compound & symmetry & case & functional & result \\
\hline
monoclinic Ni2RhSn & #12 & 119Sn Mössbauer spectrum & DFT (r2SCAN) & δ(Sn) relative to CaSnO3 or SnO2 1.32 mm/s; ΔEQ(Sn) 0.30 mm/s; EFG tensor eigenvalue Vzz for Sn -3.57 ×10²¹ V/m²; ηQ(Sn) 0.09 \\
rhombohedral In4SnS8 & #160 & 119Sn Mössbauer spectrum & DFT (r2SCAN) & δ(Sn) relative to CaSnO3 or SnO2 1.16 mm/s; ΔEQ(Sn) -0.33 mm/s; EFG tensor eigenvalue Vzz for Sn 4.03 ×10²¹ V/m²; ηQ(Sn) 0.00 \\
orthorhombic K2SnBi & #57 & 119Sn Mössbauer spectrum & r2SCAN+rVV10 & δ(Sn) relative to CaSnO3 or SnO2 2.51 mm/s; ΔEQ(Sn) -1.00 mm/s; EFG tensor eigenvalue Vzz for Sn 11.2 ×10²¹ V/m²; ηQ(Sn) 0.69 \\
TiIr4Zn2Sn & P4/mmm & 119Sn Mössbauer spectrum & DFT (r2SCAN) & δ(Sn) relative to CaSnO3 or SnO2 1.05 mm/s; ΔEQ(Sn) 0.23 mm/s; EFG tensor eigenvalue Vzz for Sn -2.76 ×10²¹ V/m²; ηQ(Sn) 0.00 \\
trigonal Ca2Ni4SnSi & #164 & 119Sn Mössbauer spectrum & DFT (r2SCAN) & δ(Sn) relative to CaSnO3 or SnO2 1.56 mm/s; ΔEQ(Sn) -2.02 mm/s; EFG tensor eigenvalue Vzz for Sn 24.3 ×10²¹ V/m²; ηQ(Sn) 0.00 \\
CsScSnF6 & P3 & 119Sn Mössbauer spectrum & DFT (r2SCAN) & δ(Sn) relative to CaSnO3 or SnO2 3.87 mm/s; ΔEQ(Sn) 1.27 mm/s; EFG tensor eigenvalue Vzz for Sn -15.3 ×10²¹ V/m²; ηQ(Sn) 0.00 \\
ZrCo4Sn & F-43m & 119Sn Mössbauer spectrum & DFT (r2SCAN) & δ(Sn) relative to CaSnO3 or SnO2 1.28 mm/s; ΔEQ(Sn) 0.00 mm/s \\
tetragonal CaCo4Sn4Ge2 & #121 & 119Sn Mössbauer spectrum & DFT (r2SCAN) & δ(Sn) relative to CaSnO3 or SnO2 1.96 mm/s; ΔEQ(Sn) 2.11 mm/s; EFG tensor eigenvalue Vzz for Sn -25.3 ×10²¹ V/m²; ηQ(Sn) 0.21 \\
rhombohedral C18H48GeSi3Sn & #146 & 119Sn Mössbauer spectrum & r2SCAN+rVV10 & δ(Sn) relative to CaSnO3 or SnO2 1.53 mm/s; ΔEQ(Sn) -0.47 mm/s; EFG tensor eigenvalue Vzz for Sn 5.69 ×10²¹ V/m²; ηQ(Sn) 0.00 \\
Heusler Co2HfSn & - & 119Sn Mössbauer spectrum & DFT (r2SCAN) & δ(Sn) relative to CaSnO3 or SnO2 1.15 mm/s; ΔEQ(Sn) 0.00 mm/s \\
tetragonal LaMg2Sn & #123 & 119Sn Mössbauer spectrum & DFT (r2SCAN) & δ(Sn) relative to CaSnO3 or SnO2 1.98 mm/s; ΔEQ(Sn) -1.60 mm/s; EFG tensor eigenvalue Vzz for Sn 19.3 ×10²¹ V/m²; ηQ(Sn) 0.00 \\
orthorhombic Ti2Co2Sn & #65 & 119Sn Mössbauer spectrum & DFT (r2SCAN) & δ(Sn) relative to CaSnO3 or SnO2 1.81 mm/s; ΔEQ(Sn) 2.01 mm/s; EFG tensor eigenvalue Vzz for Sn -23.4 ×10²¹ V/m²; ηQ(Sn) 0.44 \\